First-principles data

1. MgCd4STe4 in Cm: r²SCAN reciprocal of the direction-averaged inverse hole effective mass 0.290 m₀
2. orthorhombic Hf6O16SnZr in Amm2, orthorhombic: LAK reciprocal of the direction-averaged inverse hole effective mass 1.528 m₀
3. orthorhombic Li4N3PSi2 in Amm2, orthorhombic: GGA-PBEsol reciprocal of the direction-averaged inverse hole effective mass 0.895 m₀, frequency of the highest optical mode at Γ in the computed cell 1194 cm^-1
4. orthorhombic GeMgO6Sn4 in Pmm2, orthorhombic: r²SCAN reciprocal of the direction-averaged inverse hole effective mass 0.890 m₀
5. monoclinic CdIn4Se8Zn in C2, monoclinic: GGA-PBEsol (remark: doubtful) reciprocal of the direction-averaged inverse hole effective mass 0.249 m₀
6. orthorhombic Cd2SeTe2Zn in Imm2, orthorhombic: GGA-PBEsol reciprocal of the direction-averaged inverse hole effective mass 0.142 m₀
7. tetragonal BrClH2Sr2 in P4mm, tetragonal: WC reciprocal of the direction-averaged inverse hole effective mass 0.803 m₀, excess enthalpy over a mechanical mixture of P4/nmm SrHBr and P4/nmm SrHCl 6.535 meV per atom
8. monoclinic Al2Ga2InP5 in Cm, monoclinic: WC reciprocal of the direction-averaged inverse hole effective mass 0.257 m₀